First-principles data

Compound  System  Functional  Surface-normal KE of Mg (t = 62.32 fs) [eV]  Surface-normal KE of Mg (t = 86.32 fs) [eV]
bare MgO(100)  recoil ejection of Mg from the surface, kick along the outward normal to the Mg atom, which has 5 Mg-O bonds to the surface and lies 0.04 Å below the highest atom, 1.41 nm² cell at 0 K, one trajectory after a recoil of 12.64 eV  r²SCAN molecular dynamics  0.79  0.43